We ran rev-vdW-DF2 on the band of the O-H stretch of weakly hydrogen-bonded OH bonded to Si (the higher in wavenumber of 2 such; one mode per cell) at the reacting site before the step O-SiMe3* + Sn(NMe2)4 → O-Sn(NMe2)3* + SiMe3(NMe2) (earlier: SiMe3(NMe2) binds at O-H and loses NMe2 as HNMe2) on α-cristobalite SiO2(101) surface with 4.9 single silanol groups per nm² (cell covering 1.6 square nanometres) (remark: not checked against measurements) and found that its IR intensity per cell with the field normal to the surface is 0.7 km/mol.